Formula; Space group; Theory; Result
Ti5Ta2B10N2; R-3m; r2SCAN; calculated bandgap energy 0.00 eV
LaAsO4; I41/amd; PBEsol; PBEsol temperature derivative of pressure at constant volume and 300 K 1.21 MPa/K
GdPdGa; Pnma; PBE; enthalpy of formation -0.87 eV per atom
MgGeP2; P41212; r²SCAN+rVV10; average volume per atom 22.8 Å³ per atom
Ta3Ni3BP2; P-62m; r2SCAN; enthalpy of formation -0.72 eV per atom
antiperovskite Ca3PbO; -; r2SCAN; enthalpy of formation -1.76 eV per atom
Ti2RuOs; Fm-3m; r2SCAN; enthalpy of formation -0.82 eV per atom
Be2NiS3; P42/mmc; r2SCAN; average volume per atom 14.8 Å³ per atom